Computed values

formula  symmetry  case  functional  remark  result
Rh  Fm-3m  cleavage through a sheet of Ag on Rh sites in the (111) plane, 4.0 Ag per nm² or 1 per 4 primitive cells of the plane, neutral cell, cut between atomic planes 2.19 Å apart  r2SCAN  r2SCAN probably overstates the clean faces' magnetism  normal traction T_n at rigid opening δ = 0.25 Å 25.7 GPa; normal traction T_n at rigid opening δ = 0.45 Å 30.1 GPa; normal traction T_n at rigid opening δ = 0.65 Å 28.3 GPa; normal traction T_n at rigid opening δ = 0.9 Å 23.4 GPa; normal traction T_n at rigid opening δ = 1.4 Å 13.3 GPa; normal traction T_n at rigid opening δ = 2.2 Å 4.47 GPa
Si(100)-2×1 saturated with coadsorbed OH and H (one pair per dimer, all OH on one side of the row)  -  reaction O-H* + Ti(NMe2)4 → O-Ti(NMe2)3* + HNMe2 (first ligand exchange), slab area 1.18 nm² per cell  r2SCAN+rVV10  -  new Ti-O bond length in the product 1.82 Å
ferroelectric Pca2_1 ZrO₂(001) film sandwiched between Mo(110) electrodes under short-circuit conditions  -  8 cation planes thick, bcc Mo strained to fit the film, abrupt single-domain model, polarization counted from cubic fluorite, with 1/2 O added for each outermost cation at its top interface, at the bottom electrode  r2SCAN+rVV10  this method missed its lab check; includes any change in the interface's bonding  change in electron barrier height on polarisation reversal (pointing away from the electrode minus towards it) -0.05 eV; effective screening length λ_eff -0.004 Å
α-AlF₃(01-12) at its sixfold-coordinated site  -  reaction Al* + 3 F* + CH3CN(g) → Al vacancy + AlF3(CH3CN)(g) at a top Al atom (originally bonded to 6 F), 1.92 nm^2 surface supercell  rev-vdW-DF2//r2SCAN+rVV10  not checked against measurements  overall reaction energy per atom removed 3.47 eV
amorphous In-Ga oxide (In:Ga = 1:2)  -  Ga atom (bonded to 4 O; to 6 O without the defect; 2.18 Å from the defect) at an O vacancy with one H 3.4 Å away (charge +1; as H on metal; the missing O was bonded to 1 In and 3 Ga; the metals nearest to the vacant site are Ga at 1.8 Å, Ga at 2.0 Å, Ga at 2.2 Å, In at 2.7 Å and Ga at 3.3 Å)  r2SCAN  such values missed their lab check; a learned potential made the glass  gallium-71 quadrupolar coupling C_Q 16.4 MHz; EFG tensor asymmetry 0.67
reconstructed hydroxylated tetragonal SrTiO₃(001) with SrO termination, μ2-OH bridging two Sr plus lattice OH, after substitution of 3.3 OH/nm² by Br  -  1.21 nm^2 surface supercell  RPBE//r2SCAN+rVV10  -  shift of the vacuum level from the unmodified surface, relative to the potential deep in the slab 2.78 eV
Dy2O3  Ia-3  In on Dy's site, on the 8a site with 6 O neighbours at a mean 2.28 Å  HSE06  a charge may not be stable; a further charge may be stable  highest stable defect charge state 0.00 e
clean InN(10-10)  -  reaction Zn(C2H5)2(g) → ZnC2H5* + C2H5* (dissociative adsorption; ZnC2H5 goes to the N atom and C2H5 to the In atom) at two bonded surface atoms (bare In and bare N), 1.61 nm² cell  rev-vdW-DF2//r2SCAN+rVV10  not checked against measurements  adsorption energy before reaction (negative if bound) -1.29 eV; reaction energy ΔE, separated reactants → product -2.37 eV
m-ZrO₂  -  Ta_Zr–N_O, charge -1, spin 1/2, on the O site with 4 Zr at a mean 2.21 Å, about C1 symmetry, nucleus: O with 2 Zr at 2.07 to 2.14 Å and 1 Ta at 2.10 Å, 2.1 Å from the atom with the most spin  PBEsol on HSE06 geometries  -  isotropic hyperfine interaction with the oxygen-17 nucleus 2.06 MHz; ¹⁷O anisotropic HFCC A_aniso (A∥ = A_iso + 2A_aniso) -1.13 MHz; quadrupolar coupling constant χ of oxygen-17 -1.32 MHz; integrated spin magnetization in the atom's Voronoi volume 0.014 electrons
amorphous hydrogenated silicon carbonitride (a-SiCN:H) containing 21 at.% hydrogen (Si₄₆N₃₂C₂₆H₂₈ model)  -  one Kr atom, at one cell's bottleneck, in a ring of 10 Si, 7 C and 3 N atoms, centred 1.73 Å from the nearest atom of the undisturbed glass, closest contact Kr to H 2.34 Å  transition-state theory on r2SCAN+rVV10  not checked against measurements; the glass is a bond-switching model; uncertain by an order of magnitude or more; a real film may be far more permeable  decadic logarithm of the gas permeability coefficient in mol·m⁻¹·s⁻¹·Pa⁻¹ for that cell at infinite dilution and 25 °C -33.6; decadic logarithm of the gas permeability coefficient in mol·m⁻¹·s⁻¹·Pa⁻¹ for that cell at infinite dilution and 200 °C -26.4; decadic logarithm of the gas permeability coefficient in mol·m⁻¹·s⁻¹·Pa⁻¹ for that cell at infinite dilution and 400 °C -22.7
bare RuAl(110) surface  -  ordered monolayer of the thiol C8H18S (R-SH → RS* + ½ H2, R = octyl), 3.19 molecules per square nanometre, with 2 in the computational cell  optB88-vdW on rev-vdW-DF2 geometries  not checked against measurements; r2SCAN+rVV10's magnetism here may be an artefact  energy change per molecule on reaction of the gas with the uncoated surface (negative if energy is released) -2.91 eV
Ta2N  P-3m1  free-standing 1.02 nm diameter [0001] nanowire, 30 atoms per repeat, as Ta20N10, 300 K, current along the wire  r2SCAN  not checked against measurements; magnetic here, unlike the bulk, perhaps spuriously; functionals differ widely on its moments  conductance in the ballistic limit (Fermi energy shifted by -0.2 eV) 3.37 G₀; conductance in the ballistic limit (Fermi energy shifted by -0.1 eV) 3.39 G₀; conductance in the ballistic limit (Fermi energy shifted by +0.1 eV) 3.20 G₀; conductance in the ballistic limit (Fermi energy shifted by +0.2 eV) 3.61 G₀
boron and yttrium co-doped AlN, rocksalt phase, at 4.17% and 4.17% of the cation sites, respectively  -  no applied stress, one SQS realization with cell contents Al₄₄B₂Y₂N₄₈  LDA  not checked against measurements  a-axis length 4.066 Å
the reaction MoHCp(CO)3* → MoH(CO)3* + (Cp)* on Mo(110) precovered with 11.4 O per nm²  -  1.75 nm² cell  harmonic transition-state theory on optB88-vdW//rev-vdW-DF2  the same calculation in rev-vdW-DF2 missed its lab check on clean surfaces' barriers; a bond is so stretched that an adsorbate may be little more than its pieces; it may split as it lands; the layer has a lower arrangement that the search missed; the barrier may be far too high, as the path may not begin at the reactant's lowest pose; the layer rearranges into a higher form than its reference, and a lower one may exist; DFT didn't follow the whole path; may be too fast, as any rise to the separated fragments isn't counted  log10(k_f/s⁻¹) at 200 °C -29.7; log10(k_f/s⁻¹) at 300 °C -22.2; log10(k_f/s⁻¹) at 400 °C -16.9
RuSi  Pm-3m, no. 221  Nb_Si center  optB86b-vdW on r2SCAN geometries  not checked against measurements; may not be converged with the cell's size  heat of solution of niobium (references: bulk Nb and bulk Si) 1.03 eV
Sr/Hf co-substituted GaN in the layered hexagonal phase, kept flat, with cation-site fractions of 12.5% and 12.5%, respectively  -  no applied stress, one SQS realization with cell contents Ga₃₆Sr₆Hf₆N₄₈  r2SCAN+rVV10  -  V/N_cation 24.93 Å3; unit-cell c/a ratio 1.372
baddeleyite-type HfO₂  -  Sc_Hf–F_O, charge +1, spin 1/2, on the O site with 3 Hf at a mean 2.08 Å, about C1 symmetry, nucleus: Sc with 6 O at 2.09 to 2.21 Å and 1 F at 2.19 Å, part of the defect, 2.16 Å from the atom with the most spin  HSE06  transition-metal guests' couplings missed their lab check  A(⁴⁵Sc) principal value of smallest magnitude -11.3 MHz; intermediate-magnitude principal value of the ⁴⁵Sc hyperfine tensor -11.9 MHz; ⁴⁵Sc A-tensor principal component of largest magnitude -12.5 MHz; core contribution to the ⁴⁵Sc Fermi contact term 0.98 MHz
3C-SiC  F-43m  Mg on C's site, charge +1, 1 unpaired electron, Mg relaxed off the site, like an interstitial beside a vacancy  r2SCAN + T-matrix  not checked against measurements; the defect's scattering is probably a little low; a charged defect's resonance can depend on the cell's size; leaves out scattering by the defect's spin or reorientation; rough, as its electronic state depends on the k-points  frequency of the lowest phonon-scattering resonance, sharp or broad, determined from scattering phase shifts 3.2 THz
monoclinic (P21/c) HfO2 with Mg on 6.25% of the cation sites and Nb on 12.5% of the cation sites  -  stress-free, one quasi-random Hf26Nb4Mg2O64 cell  HSE06  not checked against measurements  calculated band gap (counting any defect levels) 4.6 eV
theta-Al₂O₃  -  Mg_Al–Hf_Al, charge +1, spin 1/2, on the Al site with 6 O at a mean 1.93 Å and the Al site with 6 O at a mean 1.93 Å, about C1 symmetry, nucleus: Al with 6 O at 1.87 to 1.96 Å, 1.96 Å from the atom with the most spin  PBEsol on HSE06 geometries  HSE06, which gave the structure, may spread the hole too far; the isotropic part lacks core polarization  a_iso(²⁷Al) -10.5 MHz; ²⁷Al anisotropic hyperfine constant b (A∥ = a + 2b) 0.47 MHz
NbSi₂  P6₂22, no. 180  free-standing 0.58 nm diameter [10-10] nanowire, 15 atoms per unit cell, composition Nb₅Si₁₀, T = 300 K, transport along the wire axis  r2SCAN  not checked against measurements; partly reconstructed from the ideal cut  conductance in the ballistic limit (Fermi energy shifted by -0.2 eV) 0.251 G₀; conductance in the ballistic limit (Fermi energy shifted by -0.1 eV) 0.938 G₀; conductance in the ballistic limit (Fermi energy shifted by +0.1 eV) 0.721 G₀; conductance in the ballistic limit (Fermi energy shifted by +0.2 eV) 0.941 G₀
amorphous mixed oxide of indium, gallium and zinc in the atomic proportions 2:1:1  -  O atom (neighbours Ga at 1.92 Å (which has 3 O), In at 2.15 Å (5 O), In at 2.23 Å (6 O), In at 2.39 Å (6 O); 3.2 Å from the defect) at an O vacancy (charge 0; the missing O was bonded to 1 In, 1 Ga and 1 Zn; nearest metals Ga at 1.5 Å, In at 1.9 Å, Zn at 2.5 Å, Ga at 3.4 Å and Zn at 3.5 Å), broadening = 1 eV, energy calibrated to expt. ZnO peak  LAK with a full core hole on r2SCAN geometries  not checked against measurements; a learned potential made the glass  O K-edge XANES peak height (absolute cross section, peak 1 of 3) 0.81 Mb; σ_peak (O K-edge, 2nd of 3 peaks) 1.07 Mb; O K-edge XANES peak cross-section (peak 3 of 3) 0.34 Mb
scandium-doped wurtzite Zn₀.₆₇Mg₀.₃₃O (4.17% of the cation sites) with 2.08% compensating cation vacancies  -  cell relaxed to zero stress, single Zn₂₉Mg₁₆Sc₂O₄₈ SQS, all units switched together via the layered hexagonal phase  PBEsol  -  P_sp (half the switching charge along c) 75.8 μC/cm2
unsupported (101) thin film of I41/amd anatase TiO₂ with a thickness of 6 metal-atom layers  -  Sm-doped on Ti sites in a 2×1 cell, 2 Sm and 1 O vacancy per 39 Å² cell, bare, dopants in the outermost cation layer  one-shot HSE06 on r2SCAN+rVV10 orbitals and geometries  not checked against measurements  solution energy (taking up bixbyite Sm2O3 and giving off rutile TiO2) 0.672 eV per Sm